| crystal | system | functional | remark | result |
|---|---|---|---|---|
| antipolar o-HfO2 (210) film (Pbca, freestanding, 5 cation layers thick) | Miller indices referred to a 10.0 × 5.2 × 5.0 Å cell, clean surface | r²SCAN+rVV10 | the same calculation in HSE06 missed its lab check; the k-mesh can miss a band edge | IP (bulk VBM, higher-vacuum-level side) 6.49 eV; ionization energy from the bulk VBM at the surface with the lower vacuum level 6.40 eV |
| isolated slab with 5 metal-atom layers built from bulk P21/c ZrO2 in the (111) orientation | adsorbate density 1 NH3/49 Å² on each face | r²SCAN+rVV10 | the same calculation in HSE06 missed its lab check; sensitive to the arrangement of H; the k-mesh can miss a band edge | depth of the bulk valence band maximum below the average of the two surface vacuum levels 6.06 eV |
| isolated slab with 4 metal-atom layers built from bulk P21/c Hf0.5Zr0.5O2 in the (110) orientation | clean surfaces, Hf and Zr occupying alternate lattice planes | HSE06 on r²SCAN+rVV10 geometries | not checked against measurements; the k-mesh can miss a band edge | IP (average of both sides) 6.82 eV; mean electron affinity of the two faces 1.61 eV; calculated band gap Eg (counting any surface states) 5.2 eV |
| unsupported 6-cation-layer (001) slab cleaved from ferroelectric o-HfO2 (Pca21) | polar axis [001], (1×2) surface cell of 52 Å² with 2 × (OH⁻ adsorbed on the P+ surface, H⁺ on the P− surface) and 2 Al_Hf + 1 V_O, dopants at the slab center | one-shot HSE06 on r²SCAN+rVV10 orbitals and geometries | not checked against measurements; the doped film is only metastable; sensitive to the arrangement of H; the k-mesh can miss a band edge | ionization energy (IE) of the surface toward which the polarization points 7.19 eV; ionization potential (IP) of the negative polar face 6.52 eV; electron affinity χ of the positively poled surface 2.10 eV; electron affinity (negative polarization face) 1.44 eV; calculated band gap Eg (counting any surface states) 5.1 eV |
| isolated slab with 6 metal-atom layers built from bulk P21/c ZrO2 in the (-111) orientation | bare, doped with 1 Ti for Zr per 44 Å² cell, dopants in the second cation layer | one-shot HSE06 on r²SCAN+rVV10 orbitals and geometries | not checked against measurements; the k-mesh can miss a band edge | ionisation energy at the face closer to the dopants 7.57 eV; energy from the valence band maximum to the vacuum level at the far face 7.54 eV; EEA at the dopant-side face 2.68 eV; electron affinity of the far surface 2.65 eV; calculated band gap Eg (counting any surface states) 4.9 eV |
| isolated slab with 6 metal-atom layers built from bulk P21/c ZrO2 in the (-111) orientation | bare, doped with 1 Al for Zr and 1 interstitial H per 44 Å² cell, dopants in the second cation layer | r²SCAN+rVV10 | not checked against measurements; the k-mesh can miss a band edge | ionisation energy at the face closer to the dopants 6.88 eV; energy from the valence band maximum to the vacuum level at the far face 6.72 eV; EEA at the dopant-side face 3.08 eV; electron affinity of the far surface 2.92 eV; calculated band gap Eg (counting any surface states) 3.8 eV |
| unsupported 6-cation-layer (100) slab cleaved from ferroelectric o-Hf0.5Zr0.5O2 (Pca21) | polar axis c, Hf and Zr in alternate planes, 1×2 cell, bare, doped with 1 Sr for Hf and 1 O vacancy per 51 Å² cell, dopants in the middle layers | r²SCAN+rVV10 | not checked against measurements; the k-mesh can miss a band edge | ionisation energy (face with the higher vacuum level before doping) 7.24 eV; ionisation energy (face with the lower vacuum level before doping) 7.65 eV; electron affinity (face with the higher vacuum level before doping) 3.38 eV; electron affinity (face with the lower vacuum level before doping) 3.80 eV; calculated band gap Eg (counting any surface states) 3.9 eV |
| a free-standing (110) film of 3 cation layers cut from α-PbO2-type (Pbcn) GeO2 | indexed on a 4.3 × 5.3 × 4.8 Å cell, bare | r²SCAN+rVV10 | not checked against measurements; the k-mesh can miss a band edge | IP (average of both sides) 8.00 eV; mean electron affinity of the two faces 5.57 eV; calculated band gap Eg (counting any surface states) 2.4 eV |
| unsupported (001) nanosheet of 6 cation layers taken from the θ polymorph of Al2O3 (C2/m) | indices based on a 11.8 × 2.9 × 5.6 Å unit cell, +2% in-plane biaxial strain, no adsorbates | r²SCAN+rVV10 | the same calculation in HSE06 missed its lab check; the k-mesh can miss a band edge | depth of the bulk valence band maximum below the average of the two surface vacuum levels 9.72 eV |
| free-standing (01-11) film of 6 cation layers cut from hexagonal (P-3m1) La2O3 | indexed on a 3.9 × 3.9 × 6.1 Å cell, 2×1 cell, with 3 × (O replaced by NH) on each face per 55 Å² cell | one-shot HSE06 on r²SCAN+rVV10 orbitals and geometries | not checked against measurements; sensitive to the arrangement of H; the k-mesh can miss a band edge | IP (average of both sides) 4.59 eV; mean electron affinity of the two faces 1.09 eV; calculated band gap Eg (counting any surface states) 3.5 eV |
| freestanding (001)-oriented brookite (Pbca) TiO2 film 6 cation layers thick | orientation given for a 9.2 × 5.4 × 5.1 Å bulk cell, each surface carrying 3 adsorbed H2O per 50 Å² | one-shot HSE06 on r²SCAN+rVV10 orbitals and geometries | not checked against measurements; sensitive to the arrangement of H; the k-mesh can miss a band edge | IP (average of both sides) 7.67 eV |